DFT results

1. InSn in P4/mmm, uniaxial strain ε = +1% along [100]: r²SCAN D(E) averaged from about 0.2 eV below to about 0.2 eV above E_F 0.489 states/eV per atom, average band velocity magnitude at E_F 11.91 10⁵ m/s
2. V in Pm-3n: LDA D(E) averaged from about 0.2 eV below to about 0.2 eV above E_F 1.413 states/eV per atom
3. Hf2V2CN3 in Pmm2: OFR2 D(E) averaged from about 0.2 eV below to about 0.2 eV above E_F 0.644 states/eV per atom, spin polarisation in the vicinity of the Fermi level 23.05 %, largest single-site spin moment (m_max) 1.147 Bohr magnetons
4. IrPdCuAl in F-43m, +0.5% uniaxial strain along [110]: WC D(E) averaged from about 0.2 eV below to about 0.2 eV above E_F 0.378 states/eV per atom, average band velocity magnitude at E_F 5.371 10⁵ m/s